Simulation summary

The (110) surface of YRhPdIn (F-43m) (7.0 Å film) was studied in HISS, where its electronic density of states near the Fermi level (within about 0.2 eV) equals 0.540 states/eV per atom.

Within GGA-PBEsol, the (0 0 1) surface plane of Ni<sub>4</sub>Al (Imma, #74) (t<sub>film</sub> = 11.9 Å) is found to have an electronic density of states near the Fermi level (within about 0.2 eV) of 1.171 states/eV per atom, a spin polarization near the Fermi level of -34.01 % and a highest spin magnetic moment among all atomic sites of 0.293 μB.

Within GGA-PBEsol, Ni<sub>3</sub>Sn (P6<sub>3</sub>/mmc, #194) is found to have an electronic density of states near the Fermi level (within about 0.2 eV) of 0.590 states/eV per atom.

ordered Zr<sub>0.75</sub>Ti<sub>0.25</sub>N (I4/mmm, #139) was studied in MGGAC, where its electronic density of states near the Fermi level (within about 0.2 eV) equals 0.370 states/eV per atom.

Ba<sub>2</sub>VS<sub>4</sub> (I4/mmm, #139) was studied in GGA-PBEsol, where its electronic density of states near the Fermi level (within about 0.2 eV) equals 0.409 states/eV per atom, its spin polarization near the Fermi level equals 80.97 %, its shear modulus (VRH average) equals 32.10 GPa, its Hill-averaged Young's modulus equals 82.91 GPa, its stiffness matrix element C11 equals 118.0 GPa and its stiffness matrix element C12 equals 54.89 GPa.

The (1 0 0) surface plane of NbPd (C2/m, #12) (t<sub>film</sub> = 13.6 Å) was studied in r²SCAN, where its electronic density of states near the Fermi level (within about 0.2 eV) equals 0.893 states/eV per atom.

ScCl (R-3m) was studied in r2SCAN+D3(BJ), where its electronic density of states near the Fermi level (within about 0.2 eV) equals 1.620 states/eV per atom and its average band velocity magnitude at E<sub>F</sub> equals 1.110 10⁵ m/s.

Within r²SCAN, the (0 0 1) surface plane of FePt<sub>2</sub> (I4/mmm, #139) (t<sub>film</sub> = 22.6 Å) is found to have an electronic density of states near the Fermi level (within about 0.2 eV) of 0.615 states/eV per atom, a spin polarization near the Fermi level of -43.71 % and a highest spin magnetic moment among all atomic sites of 3.397 μB.

A nanosheet of Hf<sub>2</sub>TaSe<sub>4</sub>Te<sub>2</sub> (C2/m, #12) (2 ML) was studied in r²SCAN, where its electronic density of states near the Fermi level (within about 0.2 eV) equals 0.347 states/eV per atom.

WP<sub>2</sub> (Cmc2<sub>1</sub>, #36) was studied in HISS, where its electronic density of states near the Fermi level (within about 0.2 eV) equals 0.132 states/eV per atom.

The (11-20) surface plane of NbW<sub>4</sub>Mo (P3m1, #156) (t<sub>film</sub> = 6.7 Å) was studied in MS-B86bl (remark: doubtful), where its electronic density of states near the Fermi level (within about 0.2 eV) equals 0.859 states/eV per atom.

The (0 0 1) surface plane of TiPd<sub>2</sub> (I4/mmm, #139) (t<sub>film</sub> = 4.3 Å) was studied in r²SCAN, where its electronic density of states near the Fermi level (within about 0.2 eV) equals 0.817 states/eV per atom.

Within r²SCAN, Nb<sub>4</sub>AgSnC<sub>2</sub> (P-6m2, #187) is found to have an electronic density of states near the Fermi level (within about 0.2 eV) of 0.528 states/eV per atom.

A (001) film of Ba3Pd3Cu (about 15 Å thick (on the ordered crystal's own axes), with Zn for the outermost Pd) was studied in r²SCAN, where its electronic density of states near the Fermi level (within about 0.2 eV) equals 0.631 states/eV per atom.

AuInBi (P6<sub>3</sub>mc, #186) was studied in MGGAC, where its electronic density of states near the Fermi level (within about 0.2 eV) equals 0.452 states/eV per atom.

The (1 1 0) surface plane of Y<sub>2</sub>CoAl (P4/mmm, #123) (t<sub>film</sub> = 4.8 Å) was studied in WC, where its electronic density of states near the Fermi level (within about 0.2 eV) equals 1.301 states/eV per atom and its highest spin magnetic moment among all atomic sites equals 0.929 μB.

The (1 1 0) surface plane of HfNbTi<sub>3</sub>C<sub>5</sub> (I4mm, #107) (t<sub>film</sub> = 6.6 Å) was studied in GGA-PBEsol, where its electronic density of states near the Fermi level (within about 0.2 eV) equals 0.182 states/eV per atom.

Within GGA-PBEsol, FePt5Zn4 (P4/mmm) is found to have an electronic density of states near the Fermi level (within about 0.2 eV) of 0.371 states/eV per atom, a spin polarization near the Fermi level of -32.12 %, a shear modulus (VRH average) of 77.82 GPa, a Hill-averaged Young's modulus of 207.6 GPa, a stiffness matrix element C11 of 345.2 GPa and a stiffness matrix element C12 of 111.8 GPa.

La<sub>3</sub>Bi<sub>2</sub>Te (P-3m1, #164) was studied in LDA, where its electronic density of states near the Fermi level (within about 0.2 eV) equals 0.374 states/eV per atom.

CaRhIrSn<sub>2</sub> (P4/nmm, #129) was studied in HSE06, where its electronic density of states near the Fermi level (within about 0.2 eV) equals 0.340 states/eV per atom.

The (10-10) surface plane of La<sub>6</sub>RhSn<sub>2</sub> (P-62m, #189) (t<sub>film</sub> = 14.7 Å) was studied in r²SCAN, where its electronic density of states near the Fermi level (within about 0.2 eV) equals 1.056 states/eV per atom.

Within r²SCAN, the (101) surface of MnCo5 (P4/mmm) (9.5 Å film) is found to have an electronic density of states near the Fermi level (within about 0.2 eV) of 0.813 states/eV per atom, a spin polarization near the Fermi level of -56.93 % and a highest spin magnetic moment among all atomic sites of 3.396 μB.

NbMoPd<sub>4</sub> (Pmmm, #47) was studied in MS0, where its electronic density of states near the Fermi level (within about 0.2 eV) equals 0.605 states/eV per atom.

Within r2SCAN+rVV10, PtInF<sub>6</sub> (C2/m, #12) (remark: doubtful: the average over energy may be far from the value at the Fermi level itself, and can even change the other way) is found to have an electronic density of states near the Fermi level (within about 0.2 eV) of 0.627 states/eV per atom.

Within HSE06, the (110) surface of Zr3Fe2Ir (P4/mmm) (9.0 Å film) is found to have an electronic density of states near the Fermi level (within about 0.2 eV) of 0.413 states/eV per atom, a spin polarization near the Fermi level of 14.59 % and a highest spin magnetic moment among all atomic sites of 2.951 μB.

The (10-10) surface plane of La<sub>3</sub>RhNi<sub>2</sub>Sn<sub>3</sub> (P-62m, #189) (t<sub>film</sub> = 19.2 Å) was studied in HISS, where its electronic density of states near the Fermi level (within about 0.2 eV) equals 0.285 states/eV per atom.

YGaGe (P3m1) was studied in OFR2, where its electronic density of states near the Fermi level (within about 0.2 eV) equals 0.158 states/eV per atom and its average band velocity magnitude at E<sub>F</sub> equals 5.155 10⁵ m/s.

Within GGA-PBEsol, WRu3 (I4/mmm) is found to have an electronic density of states near the Fermi level (within about 0.2 eV) of 0.842 states/eV per atom, an average band velocity magnitude at E<sub>F</sub> of 4.973 10⁵ m/s, a shear modulus (VRH average) of 186.8 GPa, a Hill-averaged Young's modulus of 473.2 GPa, a stiffness matrix element C11 of 498.6 GPa and a stiffness matrix element C12 of 266.0 GPa.

Within HSE06, the (11-20) surface plane of Gd<sub>2</sub>Tl (P6<sub>3</sub>/mmc, #194) (t<sub>film</sub> = 5.4 Å) is found to have an electronic density of states near the Fermi level (within about 0.2 eV) of 0.591 states/eV per atom and a spin polarization near the Fermi level of -0.73 %.

Within BEEF-vdW, HfPd<sub>4</sub>Au<sub>4</sub> (I4/mmm, #139) is found to have an electronic density of states near the Fermi level (within about 0.2 eV) of 0.224 states/eV per atom.

A sheet of HfNbS2Te2 (P2/m) (2 layers) was studied in LDA, where its electronic density of states near the Fermi level (within about 0.2 eV) equals 0.574 states/eV per atom.

The (0 1 0) surface plane of PtPdSi<sub>2</sub> (P2<sub>1</sub>/m, #11) (t<sub>film</sub> = 5.3 Å) was studied in r2SCAN+rVV10, where its electronic density of states near the Fermi level (within about 0.2 eV) equals 0.389 states/eV per atom.